Calculated properties

| compound | system | functional | remark | result |
|---|---|---|---|---|
| amorphous SiO₂ with 4.1 OH/nm² | (2,4-dimethylpentadienyl)(ethylcyclopentadienyl)ruthenium adsorbed on a full inhibitor layer of acetic acid (bound by AcOH + OH* → C2H3O2* + H2O; 3.4 per nm²), less one molecule per cell,, A = 1.45 nm² per cell | transition-state theory on HSE06-D3(BJ)//r2SCAN+rVV10 | not checked against measurements; one patch of a glass that a learned potential made; the slab has a lower form; with estimated vibrations | kB T² d ln k_des/dT for molecular desorption at 250 °C 0.75 eV; log10 k_des (k_des in s⁻¹) for desorption of the intact molecule at 150 °C 10.0; log10 k_des (k_des in s⁻¹) for desorption of the intact molecule at 250 °C 11.7; log10 k_des (k_des in s⁻¹) for desorption of the intact molecule at 350 °C 12.8 |
| amorphous Al₂O₃ with 7.2 OH/nm² | 1,2-ethanedithiol adsorbed, A = 1.11 nm² per cell | transition-state theory on optB88-vdW//r2SCAN+rVV10 | not checked against measurements; one patch of a glass that a learned potential made; the slab has a lower form | kB T² d ln k_des/dT for molecular desorption at 250 °C 1.00 eV; log10 k_des (k_des in s⁻¹) for desorption of the intact molecule at 150 °C 6.1; log10 k_des (k_des in s⁻¹) for desorption of the intact molecule at 250 °C 8.4; log10 k_des (k_des in s⁻¹) for desorption of the intact molecule at 350 °C 9.9; log10 k_des (k_des in s⁻¹) for desorption of the intact molecule at 450 °C 11.0 |